DFT results

At the r²SCAN + defect scattering theory level, hexagonal TaSi$_2$ in P6$_2$22 (remark: not checked against measurements; this defect holds the excess only above a site fraction of about 4e-10 at 400 °C) shows a residual resistivity per at.% excess Ta in the dilute limit, with Ta_Si antisite defects of 53.3 micro-ohm cm.